HSE06 hybrid DFT predicts that a (0 0 1)-oriented Mn5Co6Si surface (space group Immm) (5.9 Å thick film) has a net magnetization of 2.42 μB/atom. HSE06 hybrid DFT gives the (110) surface of NbCo2Ga (space group Fm-3m) (6.2 Å film) a net magnetization of 0.71 μB/atom. PBEsol+SOC predicts that the (100) surface of Zr2Co2Au (space group P4/mbm) (3.4 Å film) has a net magnetization of 0.23 μB/atom. r2SCAN meta-GGA gives a (1 1 0)-oriented Zr5RuCo4 surface (space group P4/mmm) (6.7 Å thick film) a net magnetization of 0.20 μB/atom.